Calculated properties

With r²SCAN, we obtain for orthorhombic Sc6CoRh2 (space group Fmmm) a saturation magnetisation μ_0M_s of 0.21 T and a Fermi-level spin polarization of 78 %. Calculations on monoclinic CoBrF2 (space group C2/m) with r2SCAN+U+rVV10 yield a saturation magnetisation μ_0M_s of 0.54 T and a Fermi-level spin polarization of 0.0 %. With r2SCAN+rVV10, we obtain for orthorhombic Ba2MnSe4 (space group Pnma) a saturation magnetisation μ_0M_s of 0.17 T and a Fermi-level spin polarization of 100 %. With r²SCAN, we obtain for cubic Co3MnS4 (space group P-43m) a saturation magnetisation μ_0M_s of 0.30 T.